Calculated properties

With PBEsol, we obtain for the (0001) facet of phenacite-type Ge3N4 (4.6 Å film) an E_vac − E_CBM of 5.67 eV. With PBEsol, we obtain for the neutral point defect V_Pt in a sheet of PtS2 (under +2% of biaxial strain in its plane, 36-atom cell) an E_vac − E_CBM of 5.00 eV. With PBE0@PBE, we obtain for the (100) surface of Pb4SSe2Te [C2/m] (14.2 Å film) an E_vac − E_CBM of 3.81 eV. With HSE03, we obtain for the (110) facet of TiS2 [No. 122] (7.6 Å film) an E_vac − E_CBM of 5.33 eV.